Calculated properties

nitrogen in-diffusion at Rh(100), 3 N adatoms per cell (5.2 per nm²), the least tightly bound one going from its lowest-energy absorbed state up to 2.15 Å deep to the lowest-energy one 2.15–4.3 Å deep, the rest staying on the surface; r²SCAN+rVV10 on rescaled rev-vdW-DF2 geometries (remark: not checked against measurements); overall classical barrier height (ZPE excluded): 1.99 eV